First-principles data

Q: What does DFT (r2SCAN) give for Mg2PBr [Pna21]?
A: The mean atomic volume is 27.0 Å³/atom.

Q: What does HSEsol give for Mg₆Pd₅HfBr₃₆ [P321]?
A: The mean atomic volume is 28.8 Å³/atom.